Computed values

r²SCAN run on InGaZnO4 in a low-density amorphous state at 5.53 g/cm³, In atom (bonded to 5 O at 2.10 to 2.24 Å), undefected host, quenched structure no. 5 (remark: such values missed their lab check, which had only other elements; a learned potential made the glass) finished: ¹¹⁵In quadrupole coupling C_Q (eQV_zz/h) = -143 MHz, EFG tensor asymmetry = 0.23
HSE06 ΔSCF on r²SCAN+rVV10 geometries run on α-cristobalite SiO2(101) surface with 4.9 single silanol groups per nm², surface O atom (bonded to Si, and to Hf of the adsorbate; 0.2 Å below the adsorbate-free surface's top heavy atom) beside the adsorbed product of the step O-H* + HfCp(NMe2)3 → O-Hf(C5H5)(NMe2)2* + HNMe2, areal coverage of 0.61 per square nanometer (remark: its lab check passed, but had no case like this; the product may have lower forms) finished: EB(O 1s) (adsorbate-free surface E_vac = 0, calibrated to one experimental line) = 536.50 eV, O 1s relative binding energy (substrate line set to zero) = -1.46 eV